compound & space group & system & theory & surface energy σ [J/m²] \\
\hline
MgFeRh2 (111) surface & Fm-3m, #225 & - & r²SCAN & 2.26 \\
Hf7WC8 & Fm-3m & (100) surface & r²SCAN & 1.73 \\
ThTcCoSi2 & I-4m2 & (116) surface, no spin & r²SCAN & 1.82 \\
Lu2TaS6 & P-31m & (0001) surface & r²SCAN+D4 & 0.15 \\
CsPd2Rh2O8 & C2/m & (101) surface & r²SCAN & 0.83 \\
Zr3O2 (11-23) surface & R-3c, #167 & - & r²SCAN & 1.66 \\
NaAg2MgZnGa3S8 & P2 & (10-1) surface & r²SCAN & 0.54 \\
BaLaPd4GeSi3 (103) surface & P21/m, #11 & - & GGA-PBEsol & 1.04 \\
Sc4Hf3ZrFe16 (221) surface & Cmm2, #35 & - & r²SCAN & 2.46 \\
FeCo2B & Pnma & (121) surface & r²SCAN & 2.68 \\
LaDyAl2O6 (210) surface & Pmn21, #31 & - & r²SCAN & 1.58 \\
Pt2Ti13N12 (001) surface & I4/mmm, #139 & - & r²SCAN & 0.70 \\
Ca5Mg4N6 (601) surface & C2/m, #12 & - & r²SCAN & 0.95 \\
Sr2HfTe4 (201) surface & Pbam, #55 & - & r²SCAN+rVV10 & 0.43 \\
Hf3Pt3GaSn2 (130) surface & Imm2, #44 & - & r²SCAN & 1.82 \\
La2BeGeO6 & R-3 & (0001) surface & r²SCAN & 0.89 \\